DFT results

Crystal & Symmetry & Case & Theory & Ionization energy [eV] \\
\hline
alpha-quartz GeO2 & P3221 & (10-11) surface, 10.5 Å film & PBEsol & 7.6 \\